1. Ru3MnO8 (C2/m), neutral H interstitial (H_{i}), 24 atoms/cell: DFT (PBE) maximum atomic displacement in the host lattice 0.274 Å